Calculated properties

Formula & Symmetry & Case & Method & Remark & Result \\
\hline
Ta$_{4}$TiC$_{5}$ & Immm & (010) facet, 8.8 Å film & N12 & - & work function Φ 3.29 eV \\
ordered GeTe$_{0.75}$S$_{0.25}$Se & P1 & - & rev-vdW-DF2 & doubtful: the cell and its end members may not have kept one structure & formation energy referenced to the P21/c phases of GeSSe and GeTeSe 4.915 meV atom⁻¹ \\
Hf$_{2}$VTa$_{6}$C$_{6}$ & Immm & - & PBEsol & - & ΔH$_{f}$ -0.65 eV/atom \\
ε-InSe & P$\bar{6}$m2 & gold replacing selenium (site 1 of 2), 1 in 16 & HSE06+D3(BJ) & - & calculated E$_{gap}$ (HOMO-LUMO) 0.000 eV \\
RbHgSbSe$_{3}$ & P2$_{1}$/c & aluminum replacing mercury, 1 in 4 & PET-OMAD-S (machine-learned potential) & - & substitution energy -1.36 eV \\
Pt$_{7}$PdGe$_{2}$Si$_{6}$ & Pm & - & r²SCAN & - & a 5.658 angstrom; b-axis length 3.611 angstrom; lattice constant c 12.05 angstrom \\
PdAgF$_{4}$ & P2$_{1}$/c & (001) facet, 8.4 Å film & HSE06 & doubtful: a missing or small moment may come from starting with too little spin, or none & calculated E$_{gap}$ 0.00 eV \\
BaSnTi$_{2}$O$_{6}$ & P4mm & chlorine replacing oxygen (site 4 of 4), 1 in 24 & SevenNet-0 (machine-learned potential) & doubtful: it relaxed to a cell whose proportions differ from the given one's by over 8% & substitution energy 2.28 eV \\